Simulation summary

Task: estimate the LAK on r2SCAN geometries result for an In atom (bonded to 5 O and 1 H; to 6 O without the defect; 2.15 Å from the defect) at an O vacancy holding one H (charge -1; as H on metal; the missing O was bonded to 3 In and 1 Zn; nearest metals Zn at 1.7 Å, In at 2.0 Å, In at 2.3 Å, In at 2.3 Å and Zn at 3.0 Å) in glassy InGaZnO4 (remark: such values missed their lab check, which had only other elements; a learned potential made the glass; it may ionize in a larger cell; metals trap two of the electrons, and in HSE06 such forms are almost never as stable as charge +1).
Answer: quadrupole coupling C_Q of ¹¹⁵In 219 MHz